DFT results

With HSE06, we obtain for HfSnS₃Te (P3m1, No. 156) (remark: doubtful: it includes the strain energy of another functional's geometry) a ΔHf of -0.92 eV/atom.
Calculations on CrGa (P2₁3, No. 198) with RPA@PBEsol (remark: not the ground state; doubtful: it includes the strain energy of another functional's geometry) yield a ΔHf of 0.11 eV/atom.
With LDA, we obtain for GaAlNSb (P3m1, No. 156) a ΔHf of -0.05 eV/atom.
Calculations on Cu3Sb (P63/mmc) with PBEsol yield a ΔHf of 0.05 eV/atom. Experimentally, Cu3Sb (phase not stated) has a formation enthalpy of -2.5 kcal/mol (298 K).
With RPA@r2SCAN, we obtain for W3In (P4/mmm) a ΔHf of 0.46 eV/atom.
With r²SCAN, we obtain for InB3P4 (Cm) a ΔHf of 0.02 eV/atom.
With WC, we obtain for LaPd₆Bi (P4/mmm, No. 123) (remark: doubtful: it includes the strain energy of another functional's geometry) a ΔHf of -0.50 eV/atom.
Calculations on Ba₆SbP₅ (P31m, No. 157) with r2SCAN+D3(BJ) (remark: doubtful: it includes the strain energy of another functional's geometry) yield a ΔHf of -1.19 eV/atom.
Calculations on Mg₂GaN (R-3m, No. 166) with r²SCAN yield a ΔHf of -0.50 eV/atom.
With PBEsol, we obtain for Pb5Ge2Sn3 (Imm2) a ΔHf of 0.23 eV/atom.
Calculations on KMgSbBr₂Cl₄ (C2, No. 5) with PET-OMat-S (machine-learned potential) yield a ΔHf of -1.54 eV/atom.
Calculations on Au₃Cu₂ (R-3m, No. 166) with LDA (remark: doubtful: it includes the strain energy of another functional's geometry) yield a ΔHf of 0.07 eV/atom.
With r²SCAN, we obtain for Ba3NaTa4Ir4 (I4mm) a ΔHf of -0.34 eV/atom.
With LAK, we obtain for TiAuNiGa (F-43m, No. 216) a ΔHf of -0.27 eV/atom.
Calculations on AuBiTe (C2/c) with HSE06 yield a ΔHf of -0.14 eV/atom.
Calculations on ordered Ga₀.₇₅Al₀.₂₅P₀.₂₅Sb₀.₇₅ (R3m, No. 160) with PBEsol yield a ΔHf of -0.14 eV/atom.